[r2SCAN+rVV10] hydroxylated α-cristobalite SiO2(101) (single silanols, 4.9 OH/nm²), Ga atom (in a molecule with no bond to the surface; bonded to C) of intact adsorbed GaMe, at a coverage of 0.61/nm² (remark: at best metastable, as a reacted form is lower): bond length Ga-C = 2.03 Å, height above the adsorbate-free surface's top heavy atom = 1.2 Å
[DFT-HSE06] ordered AlSb0.5As0.5 in P-4m2, Na at the Al position (Na_{Al}), ordered phase of the alloy (remark: a further charge may be stable): highest stable charge = 0.00 e, lowest stable charge = -2 e
[DFT-r2SCAN] amorphous InGaZnO4 (cooled at 3 K/ps), O atom (neighbours Ga at 1.82 Å (which has 4 O), Zn at 1.92 Å (4 O), In at 2.10 Å (4 O); 2.59 Å from the defect) at an O vacancy with one H 2.1 Å away (charge -1; as H on metal; the missing O was bonded to 2 In, 1 Ga and 1 Zn; the metals nearest to the vacant site are In at 1.3 Å, In at 2.1 Å, Ga at 2.3 Å, Zn at 2.7 Å and Ga at 3.4 Å) (remark: such values missed their lab check; a learned potential made the glass; metals trap two of the electrons, and in HSE06 such forms are almost never as stable as charge +1): quadrupole coupling C_Q of ¹⁷O = 4.77 MHz, field-gradient asymmetry η = 0.50
[G0W0@ωB97X-D3(BJ)//ωB97X-D3(BJ)] gaseous ReO(NH2), name: amidooxorhenium (remark: not checked against measurements): binding energy of occupied level 13 (counted from the highest, with levels of like energy grouped) = 27.2 eV, binding energy of occupied level 14 (counted from the highest, with levels of like energy grouped) = 28.6 eV
[r2SCAN ΔSCF] Cu2O in Pn-3m, Cl on O's site next to a vacancy of Cu, charge 0, atom: O with 3 Cu at 1.81 Å, 1.7 Å from the defect (remark: such values missed their lab check): core-level O 1s binding-energy shift (relative to the perfect crystal) = -1.34 eV, initial-state part of the O 1s shift (relative to the perfect crystal) = -1.18 eV, final-state (screening) part of the O 1s shift (relative to the perfect crystal) = -0.16 eV
[DFT-r2SCAN] diamond cubic Si, Cr–Ga defect pair (Cr_{i}–Ga_{Si}), net spin moment: 4 μB for charge +1, 5 μB for charge 0 (remark: such values missed their lab check): relaxation energy (charge +1, from the geometry of charge 0) = 0.05 eV, Huang Rhys factor (charge +1, from the geometry of charge 0) = 2.4, effective phonon energy (charge +1, along the +1/0 configuration coordinate) = 20 meV, relaxation energy (charge 0, from the geometry of charge +1) = 0.06 eV, Huang Rhys factor (charge 0, from the geometry of charge +1) = 2.6, effective phonon energy (charge 0, along the +1/0 configuration coordinate) = 21 meV
[DLPNO-CCSD(T)/CBS//B3LYP-D4 plus ωB97M-V/SMD solvation with no outer waters] the aqueous equilibrium [Rh(NH3)2(H2O)4]³⁺ + NH3 ⇌ [Rh(NH3)3(H2O)3]³⁺ + H2O (remark: the same calculation in ωB97M-V/SMD missed its lab check; the method's mean absolute error on like measurements is 9.5 log units): log10 of the binding constant at 25 °C = 13.0
[HSE06 on r2SCAN geometries] amorphous indium-gallium oxide (2:1 In:Ga), Ga atom (bonded to 4 O; 3.09 Å from the defect) at interstitial H (charge +1; as a hydroxyl; nearest metals In at 2.5 Å, In at 2.7 Å, In at 2.7 Å, In at 2.8 Å and In at 2.9 Å) (remark: such values missed their lab check; a learned potential made the glass): quadrupole coupling C_Q of ⁷¹Ga = 16.2 MHz
[ωB97M-V//r2SCAN+rVV10] β-ZrF4 (100) surface, ligand transfer F* + SiBr4 → Br* + SiFBr3, which hands Br to a top Zr atom (originally bonded to 6 F), surface area of 1.54 nm² per cell (remark: r2SCAN+rVV10 missed its lab check on barriers): activation barrier (from the adsorbed state) = 0.81 eV, transition-state energy (relative to the separated reactants) = 0.21 eV, reverse barrier (from the adsorbed products) = 0.93 eV, overall barrier (largest rise from any state to a later one, desorption included) = 0.81 eV
[DFT-PBEsol] an uncharged 180° domain wall in an NbOI2-type monolayer of NbOFCl (Cl and F on alternate bridges, with the metals paired across Cl), started between two pairs of chains, two walls per 4 cells (remark: not checked against measurements; the wall may be at a saddle, and functionals differ widely): wall energy (negative if stripes are preferred) = -2.01 meV/Å, wall width (from the steepest gradient between rows) = 3.1 Å, peak polar displacement between the walls as a share of the uniform layer's = 1.07
[ωB97M-V//ωB97X-D3(BJ)] the gas-phase dissociative electron attachment e⁻ + TaCl4(NiPr2) → TaCl3(NiPr2) + Cl⁻ (remark: not checked against measurements): thermochemical threshold energy at 0 K = 0.00 eV
[ωB97X-D3(BJ)] gaseous BMe2(hfac)⁻, doublet, anion of: (hexafluoroacetylacetonato)dimethylborane: O-B-O angle = 107 degrees